DFT results

DFT-r2SCAN gives MoSi2 (I4/mmm) (C11b-type, [100] tensile test with a constant 2 GPa hydrostatic tensile preload, lateral and shear stresses relaxed, stress and strain zeroed at the preload) (remark: past the first instability in r2SCAN) a volume change (at 15% tensile strain) of 9.9 %, a volume change (at 16.6% tensile strain) of 10.6 %, a volume change (at 17.5% tensile strain) of 10.7 %, a volume change (at 18.1% tensile strain) of 10.8 %, a volume change (at 18.8% tensile strain) of 10.4 % and a volume change (at 20% tensile strain) of 9.6 %.
r2SCAN on r2SCAN+rVV10 geometries predicts that an O atom (in C5CrO5; bonded to C; one of 4 alike) of reacted Cr(CO)6 (split into C5CrO5 (on Al and Ni) and CO (on Ni)) on bare NiAl(110) (coverage 1.08 per nm²) (remark: other products may be lower) has a Bader charge of O (ground state) of -1.17 e, a Bader charge of O (with the core hole, counting its charge) of -0.75 e, an adsorbate's gain of Bader electrons with the core hole (which overstates the charge transfer) of 0.81 and a range of the initial-state O 1s shifts over the like atoms (highest less lowest) of 0.46 eV.
PBE0-D3(BJ) predicts that the gas-phase reaction GeMe3(OSiH3) → GeMe2(OSiH3) + Me has a bond dissociation enthalpy at 298 K of 329.4 kJ/mol and a reaction entropy at 298 K and 1 bar of 163 J/(mol K).
HSE06 on r2SCAN+rVV10 geometries gives hafnium-doped rocksalt GaN, dopant site fraction 18.8%, compensating cation-vacancy site fraction 6.25% (zero pressure, one Ga36Hf9N48 SQS) (remark: the same calculation in r2SCAN+rVV10 missed its lab check) an energy relative to the wurtzite phase of 470.7 meV per formula unit.
r2SCAN+rVV10//PBE0-D3(BJ) predicts that the gas-phase reaction BH2N(C(CH3)(NCH3))(CH3) → BHN(C(CH3)(NCH3))(CH3) + H (remark: not checked against measurements) has a reaction enthalpy at 298 K of 342.5 kJ/mol.
r2SCAN-D4//ωB97X-D3(BJ) gives gaseous Ti(OMe)2⁻ (doublet, anion of: dimethoxotitanium) an electronic energy of the quartet relative to the doublet of 0.35 eV.
PBE0-D3(BJ)//ωB97X-D3(BJ) gives gaseous MoH(CO)3 (name: tricarbonylhydridomolybdenum) (remark: not checked against measurements) a vertical ionization energy of 8.27 eV, an adiabatic ionization energy of 7.23 eV, a vertical electron affinity of 2.23 eV, an adiabatic electron affinity of 2.95 eV and an anion vertical detachment energy of 3.35 eV.
ωB97M-V/C-PCM//B3LYP-D4 with no outer waters gives the aqueous half-reaction [Ge(OH)5]⁻ + 2 H⁺ + 2 e⁻ ⇌ [Ge(OH)3]⁻ + 2 H2O (remark: the same calculation in ωB97M-V/SMD missed its lab check) a standard reduction potential vs SHE of -0.15 V.
RPBE on r2SCAN geometries predicts that Ag interstitial in a-TiN (seeded in the largest open-volume sites and relaxed, site-averaged) (remark: the same calculation in r2SCAN missed its lab check; a learned potential made the glass; the glass settled further at some sites; other atoms move most in some hops; single hops understate the barrier to diffusion) has a barrier of the easiest single hop of 1.64 eV and a solution energy at the easiest hop's saddle (against bulk Ag) of 3.59 eV.
PBE0-D3(BJ)//ωB97X-D3(BJ) gives a ligand-transfer intermediate in the gas-phase reaction AlH(CH3)2 + Al(C2H5)3 → AlH(C2H5)(CH3) + Al(C2H5)2(CH3) (2S+1 = 1, both reactant-side and product-side bonds present) (remark: not checked against measurements) an enthalpy at 298 K relative to the separated reactants of -99.8 kJ/mol.
rev-vdW-DF2 predicts that the band of the antisymmetric N-H stretch of weakly hydrogen-bonded NH2 bonded to Si (3 modes per cell) at the reacting site before the step N-H* + Hf(NEtMe)4 → N-Hf(NEtMe)3* + HNEtMe on α-cristobalite SiO2(101) with 4.9 NH2 per nm² (1.6 nm² cell) (remark: not checked against measurements; one of several forms of this termination) has an infrared intensity (per cell, field normal to the surface) of 15 km/mol.
DD-PBE0 gives amorphous gallium zinc oxide (1:2 Ga:Zn) with one O replaced by F (oxygen position formerly bound to gallium (1.89 Å) and zinc (1.96, 2.01, 2.02 Å), electron chemical potential at the CBM, atomic references ½F2 and ½O2) (remark: a learned potential made the glass; not checked against measurements; one site in one model; the ion has left its site, so it's more like an interstitial near a neutral vacancy) a formation energy (charge -1) of -0.17 eV.
rev-vdW-DF2 predicts that the splitting of CHCC* into CH* and C2* on the CoSi2(111) surface with silicon as the outermost layer (remark: this method missed its lab check) has an activation barrier from the adsorbed reactant of 1.37 eV.
DD-PBE0 on HSE06 geometries predicts that a pair made of the gallium vacancy and hydrogen at an interstitial site in GaAs (charge 0, spin 1, about Cs symmetry, nucleus: Ga with 4 As at 2.45 to 2.47 Å, 2.45 Å from the atom with the most spin, mean of 2 alike) (remark: the ground state is unsure) has a net spin on the atom (in its Voronoi cell) of 0.020 electrons.
PBE0-D3(BJ)/SMD//B3LYP-D4 gives the aqueous Si(OH)3-OSiH3 + OH⁻ reaction (Si–O cleavage, SiO2 cluster model) (2 added explicit waters, c(etchant) = 1 mol/L, along the associative path) (remark: this method missed its lab check; the change with temperature is unreliable) a log10 of the Eyring rate per bond in s⁻¹ (80 °C, 1 mol/L of etchant) of 4.3.
ωB97M(2) with measured sublimation enthalpies and rev-vdW-DF2's formation energy of the solid gives the reaction 2 Ru(CO)5(g) + 3 SiH4(g) → Ru2Si3(s) + 10 CO(g) + 6 H2(g) (remark: the same calculation in ωB97M-V missed its lab check) a reaction enthalpy at 298 K of 1.06 eV.
RPBE//rev-vdW-DF2 predicts that H atom adsorbed on Ru(0001) at a CH2CHCHCH2 precoverage of 2.0 nm⁻² (surface cell area 1.02 nm²) (remark: the same calculation in rev-vdW-DF2 missed its lab check on clean surfaces) has a formation energy (against H2(g)) of -0.43 eV and a change in adsorption energy from the clean surface (positive if weaker) of 0.05 eV.
r2SCAN+rVV10 predicts that a B atom (in B2H5; bonded to 3 H and B, and to O of the surface) of reacted B2H6 (split into B2H5 (on O) and H (on Ga)) on amorphous InGaZnO4 with 6.9 OH groups/nm² (adsorption density 0.86 nm⁻²) (remark: one small patch, and a learned potential made the glass; the surface is metastable, as it has a lower form; other products may be lower) has a shortest bond length B-H of 1.20 Å, a longest bond length B-H of 1.41 Å, a bond length B-B of 1.79 Å, a bond length B-O (to the surface) of 1.36 Å and a height above the adsorbate-free surface's top heavy atom of 0.9 Å.
ωB97X-D3(BJ) gives gaseous Sn(allyl)⁻ (triplet, rearranged, anion of: (allyl)tin) a Hirshfeld charge on the Sn atom of -0.54 e and a Hirshfeld spin population on the Sn atom of 1.82.
DD-r2SCAN predicts that the aluminum vacancy in AlN (total magnetic moment 2 μB for q = -1 and 1 μB for q = -2) (remark: from an extrapolated curve; such barriers missed their lab check, and real ones can be far lower) has a classical capture barrier from the configuration-coordinate curves (hole capture at charge -2) of 1.91 eV.
harmonic transition-state theory on r2SCAN+rVV10//rev-vdW-DF2 predicts that the reaction of adsorbed AlBr with adsorbed H to form adsorbed Al and adsorbed HBr on Al-terminated Al3Ta(110) (remark: the same calculation in rev-vdW-DF2 missed its lab check on barriers; only an estimate, as no saddle converged) has a log10 of the backward rate constant in s⁻¹ (300 °C, per site at unit coverages) of 12.7.
HSE06 on r2SCAN geometries predicts that an O atom (bonded to 1 Ga and 3 Zn; 3.59 Å from the defect) at interstitial H (charge -1; as H on metal; nearest metals Ga at 1.6 Å, In at 2.2 Å, Zn at 2.5 Å, In at 3.4 Å and Ga at 3.5 Å) in amorphous oxide with a metal composition of In:Ga:Zn = 1:1:4 (remark: such values missed their lab check; a learned potential made the glass; usually not the lowest form at this charge; includes a lasting rearrangement of the glass; the sign means little, as η is near 1) has a quadrupole coupling C_Q of ¹⁷O of -1.48 MHz.
DFT-HSE06 gives a pair made of boron substituting for carbon and boron substituting for carbon in 4H-SiC (P63mc) (4H polytype, charge +1, spin 1/2, on the quasi-cubic site of C and the quasi-cubic site of C, about C1 symmetry, nucleus: Si with 3 C at 1.88 to 1.89 Å and 1 B at 1.95 Å, 3.46 Å from the atom with the most spin) (remark: probably depends on the cell's size; the isotropic part lacks core polarization) an isotropic ²⁹Si hyperfine coupling a of 13.2 MHz and an axial ²⁹Si hyperfine coupling b (A∥ = a + 2b) of -3.68 MHz.
ωB97M-V/SMD//B3LYP-D4 predicts that the aqueous-phase F⁻ attack that cleaves the Si–N bond of the SiN_x model cluster Si(NH2)2(OH)-N(SiH3)2 (3 added explicit waters, c(etchant) = 1 mol/L, along the associative path) (remark: this method missed its lab check; ωB97M-V's Si-N barriers are far below those from measured etch rates) has a Gibbs energy barrier at 25 °C (largest rise from the reactants or any minimum reached first) of 86.6 kJ/mol, a log10 of the Eyring rate per bond in s⁻¹ (25 °C, 1 mol/L of etchant) of -2.4 and a log10 of the second-order Eyring rate constant per bond in L mol⁻¹ s⁻¹ (25 °C, dilute limit) of -2.4.